{"compound": "α-cristobalite SiO2(101) with 4.9 single silanols per nm²", "system": "reaction O-GaMe2* + NH2 → O-GaMe(CH2)* + NH3 (hydrogen abstraction by a radical; following O-H* + GaMe3 → O-GaMe2* + CH4; the grafted Ga is bonded to one O and one OH of the surface), 1.63 nm² cell", "method": "transition-state theory on HSE06-D3(BJ)//r2SCAN+rVV10", "remark": "not checked against measurements; a lower path may exist; depends by tenths of an eV on whether the radical is hydrogen-bonded; depends on whether the radical takes a hydrogen bond", "log10(k/s⁻¹) from the adsorbed state at 300 °C": 7.1, "log10(k/s⁻¹) from the adsorbed state at 400 °C": 7.9}
{"compound": "otherwise clean 2×1 surface of fully strained Si0.5Ge0.5(001) on Si, in-plane strain −2.0%", "system": "reaction Cl* + H* → HCl(g) (recombinative desorption) at the two atoms of one dimer (Ge-Cl and Ge-H), cell cross-section 2.36 nm² parallel to the surface", "method": "transition-state theory on RPBE//r2SCAN+rVV10", "remark": "r2SCAN+rVV10 missed its lab check on barriers; one random arrangement of the alloy; the products lie above the transition state; the reference surface relaxed to a lower form", "log k (base 10, s⁻¹), 400 °C": 2.1, "log k (base 10, s⁻¹), 600 °C": 4.6, "log k (base 10, s⁻¹), 800 °C": 6.3, "log k (base 10, s⁻¹), 1000 °C": 7.4}